## Ba7Y3C2 (Cmmm)
HSE06 hybrid DFT results
calculated band-gap energy: 0.00 eV

## Cu3AgCd2Si2Te8 (#5)
SCAN results
calculated band-gap energy: 0.55 eV

## ZrNb5Ir2 (P-4m2)
r2SCAN meta-GGA results
calculated band-gap energy: 0.00 eV

## Nb3Au2 (I4/mmm)
TM results
calculated band-gap energy: 0.00 eV

## SrHfSe3 (#38)
SCAN0 results
calculated band-gap energy: 1.86 eV

## TiNb15 (#221), +2.4% biaxial strain in the (110) plane
HISS results
calculated band-gap energy: 0.00 eV

## CdSnCl6 (#148), on the lattice of CdRhCl6
r2SCAN meta-GGA results
calculated band-gap energy: 2.75 eV

## Au2AlBSe4 (I-4)
HSE06 hybrid DFT results
calculated band-gap energy: 1.32 eV